Task: estimate the HSE06 on r²SCAN geometries result for an O atom (bonded to 2 In and 1 Ga at 1.82 to 2.17 Å) in amorphous InGaZnO$_4$ with a low mass density of 5.24 g cm⁻³ (quenched structure 2, no defects) (remark: such values missed their lab check; a learned potential made the glass).
Answer: quadrupole coupling C_Q of ¹⁷O 5.58 MHz